First-principles data

SrCd2SnSi [I4mm]
functional: HSE06 hybrid DFT
lowest zone-center optical phonon frequency (negative if imaginary): -53.12 cm^-1

AuBaP [I4₁md, No. 109]
functional: GGA-PBEsol
lowest zone-center optical phonon frequency (negative if imaginary): 55.81 cm^-1

InAl₃PAsSb₂ [Amm2, No. 38], with the lattice vectors of Al₃GaPAsSb₂
functional: PET-OMAD-S (machine-learned potential)
lowest zone-center optical phonon frequency (negative if imaginary): 40.56 cm^-1

PtCl3I [C2/m]
functional: PET-MAD-S 1.6+D3(BJ) (machine-learned potential)
remark: doubtful
lowest zone-center optical phonon frequency (negative if imaginary): 52.24 cm^-1

MoSi2-type PdTi₂ [I4/mmm, No. 139], -1.5% [100] uniaxial strain
functional: GGA-PBEsol
lowest zone-center optical phonon frequency (negative if imaginary): 157.8 cm^-1

Ga₃P₂Sb [Cm, No. 8]
functional: CHGNet 0.3.0 (machine-learned potential)
lowest zone-center optical phonon frequency (negative if imaginary): 44.83 cm^-1

ZnPt₂Au [I4̄m2, No. 119], -1% biaxial strain parallel to (001)
functional: r2SCAN meta-GGA
lowest zone-center optical phonon frequency (negative if imaginary): 84.66 cm^-1

HfAgSn [P63mc]
functional: GGA-PBEsol
lowest zone-center optical phonon frequency (negative if imaginary): 19.26 cm^-1